Q: What does DFT (PBEsol) give for the (001) surface of MnP-type IrSi (Pnma) (9.4 Å film)?
A: The average nearest-neighbour interatomic distance is 2.384 Å, the distance between the top and bottom atomic planes of the slab is 8.235 Å and the shortest interatomic contact is 2.373 Å.

Task: estimate the DFT (PBE) result for rhombohedral Al1 As5 Ga1 In3(11-20) (R3m, no. 160) (thickness t = 8.4 Å).
Answer: electron affinity χ 3.74 eV

Q: What does r²SCAN+rVV10 give for Ba4Cl5F3 (Pm)?
A: The mean atomic volume is 25.1 Å3/atom.

Task: estimate the optB88-vdW result for a neutral Sb vacancy (4-fold site) in SrCu2Sb2 (P4/nmm) (30-atom cell, from the pure elements) (remark: doubtful: it includes the strain energy of another functional's geometry).
Answer: defect formation energy -0.08 eV